Q: What does Boltzmann equation in PET-MAD, on a structure that the potential relaxed and DFT didn't give for stannite ZnCu2GeSe4 (space group I-42m, tetragonal) (temperature: 300)?
A: The relative weight of the Wigner coherence term in κ_lat at room temperature (BTE with an ML interatomic potential) is 2.04 %, the relative weight of the four-phonon channel in the scattering of phonons that carry heat, from MLIP-based Boltzmann transport at room temperature is 13.6 %, the phonon mean free path at 50% cumulative lattice thermal conductivity at room temperature (BTE, machine-learning potential) is 138.2 nm, the κ_lat (a axis, 300 K, MLIP-BTE) is 6.38 W m-1 K-1, the lattice thermal conductivity κb at room temperature from BTE calculations with an ML potential is 6.38 W m-1 K-1 and the lattice contribution to the c-axis thermal conductivity at room temperature from Boltzmann transport theory with a machine learning potential (MLP) is 5.79 W m-1 K-1.
Experimentally, ZnCu2GeSe4 (phase not stated) has a thermal conductivity of 3.21 W/(m K) (300 K).